First-principles data

Crystal, Symmetry, System, observed, Theory, Remark, Result
LiSTeY, "P3m1, #156", -, -, r2SCAN+rVV10, -, V/N 26 Å^3/atom
Cu2Ga5O2N, Cmm2, -, -, r2SCAN, -, V/N 13 Å^3/atom
Al2CuLiTe4, "I-4, #82", -, -, r2SCAN+rVV10, -, theoretical density 4.69 g cm⁻³; energy above the convex hull of competing phases 10 meV/atom; E_coh 3.51 eV/atom
GeHf2O2, "P-1, #2", -, -, r2SCAN, -, formation energy from the elements -2.5 eV/atom
Y2MgPdO5, P21, -, -, r2SCAN, -, theoretical density 5.37 g cm⁻³; energy above the convex hull of competing phases 92 meV/atom; E_coh 5.99 eV/atom
Mn2O5Si, "C2/c, #15", -, -, r2SCAN+U, -, highest magnetic moment on any atom 3.33 μ_B; magnetisation μ0M 0.00 T; energy by which FM order is favored over the best competing order -41.8 meV per magnetic atom
Ti2CuZn3, P63/mmc, (10-11) surface, -, r2SCAN, -, WF 4.2 eV
Co3Fe5Ni2, "R-3m, #166", -, -, r2SCAN, -, formation energy from the elements -0.1 eV/atom
Cr2Ga3Si, "P4/mmm, #123", -, -, r2SCAN, -, highest magnetic moment on any atom 2.59 μ_B; magnetisation μ0M 0.00 T; abs(P(EF)) 0.00 %; energy by which FM order is favored over the best competing order -35 meV per magnetic atom
BCo2Ni4, "I4/mmm, #139", -, -, r2SCAN, -, V/N 10 Å^3/atom
TiW3, Immm, -, -, r2SCAN, -, theoretical density 15.71 g cm⁻³; energy above the convex hull of competing phases 23 meV/atom; E_coh 7.20 eV/atom; density of states at the Fermi level 0.74 per eV per atom
Gd2Mo3O12, "Pba2, #32", -, -, HSE06, -, computed min. direct gap 5.11 eV
N2WZn, "P3m1, #156", -, -, r2SCAN, -, V/N 10 Å^3/atom
O6TcTi2, "C2/m, #12", -, -, r2SCAN, -, highest magnetic moment on any atom 1.55 μ_B; magnetisation μ0M 0.00 T; energy by which FM order is favored over the best competing order -75 meV per magnetic atom
cubic perovskite O3RuSr, -, -, -, r2SCAN, the crystal is unstable, reaction energy for O2 evolution 3.44 eV per molecule
AgHgBr3, Cm, -, -, r2SCAN+rVV10, -, V/N 28 Å^3/atom
Al3GaO6, "Pna21, #33", -, -, r2SCAN, -, formation energy from the elements -3.0 eV/atom
ZnCoO2, R3m, -, -, r2SCAN+U, -, V/N 12 Å^3/atom
AgCo2InTe6, P21, -, -, r2SCAN+rVV10, -, V/N 27 Å^3/atom
GaLiP4Sn2 (100) surface, "I-4, #82", -, -, r2SCAN, -, surface energy per unit area 0.8 J m-2
Ir8Se36W7, "P3, #143", spin-restricted, -, r2SCAN+rVV10, -, formation energy from the elements -0.4 eV/atom
MgMn3O4, "P-43m, #215", -, -, r2SCAN+U, -, highest magnetic moment on any atom 4.02 μ_B; magnetisation μ0M 0.00 T; energy by which FM order is favored over the best competing order -142 meV per magnetic atom
Al7CaMn5, "Imm2, #44", -, -, r2SCAN, -, theoretical density 4.04 g cm⁻³; E_coh 3.59 eV/atom; density of states at the Fermi level 0.561 per eV per atom
HgS2Zn, "I-42d, #122", "light: 638, lifetime: 1, gap: HSE06, bands: semilocal", -, "a photovoltaic cell's simulation (drift-diffusion, with HSE06's gap and AMSET on r2SCAN's bands)", -, PCE under a 638 nm laser 51.2 %; open-circuit voltage (VOC) at a laser wavelength of 638 nm 1.25 V; Isc per watt of incident laser power at 638 nm 493 mA/W; PV cell fill factor under monochromatic laser light at 638 nm 83 %
N2Sr3, "Ia-3, #206", spin-restricted, -, r2SCAN, -, V/N 23 Å^3/atom
Er2Al3N5, Cmc21, no spin, -, r2SCAN, -, theoretical density 6.48 g cm⁻³
Ag2NbS4Ti, "P63/mmc, #194", -, -, r2SCAN+rVV10, the magnetic order is undecided, net magnetization 0.0 μB/atom
Au2CoTe5, "P21/m, #11", -, -, r2SCAN+rVV10, -, net magnetization 0.0 μB/atom
LiSi2N3, Cc, (010) surface, -, r2SCAN, -, surface energy per unit area 2.0 J m-2
orthorhombic S2Si, -, -, -, HSE06, -, computed band gap Eg 3.8 eV
Cu2O, Pn-3m, -, bulk modulus = 105 GPa, r2SCAN+U+rVV10, -, B0 125 GPa
AgScTe3, "Cmcm, #63", spin-restricted, -, r2SCAN+rVV10, -, formation energy from the elements -0.6 eV/atom